Compound, Space group, System, Theory, Remark, Result
Fe2CoNi5, Pmmm, -, PBE, -, ΔEf -0.1 eV/atom
cubic double perovskite Ba2BiTaO6, -, "biaxial ε∥ = +1.6%, (001) plane", PBE, -, average volume per atom 17 Å³/atom
SnSi2C3, P3m1, -, PBE, -, ΔEf 0.4 eV/atom
HfZrGe2, "P4/mmm, no. 123", -, SevenNet-0 (machine-learned potential), -, B0 106 GPa
InGaAl3P5, "Imm2, no. 44", "biaxial ε∥ = -1.2%, (010) plane", PET-OMat-S (machine-learned potential), -, strain energy per atom 3.127 meV per atom; average in-plane stress (σxx + σyy)/2 (tensile > 0) -1.922 GPa
AuN2, "Fmmm, no. 69", at the lattice parameters of AuO2, LAK, -, mean density of states in a window of roughly ±0.2 eV centred on EF 0.683 states/eV per atom; mean Fermi velocity ⟨vF⟩ 3.516 10⁵ m/s
CsLi7Fe2O6, "C2/m, no. 12", -, PBE+U, -, ΔEf -1.9 eV/atom
LiAsO3, R-3c, +1.5% biaxial strain in the (0001) plane, PBEsol, doubtful, orientationally averaged effective hole mass (harmonic average) 1.486 m_0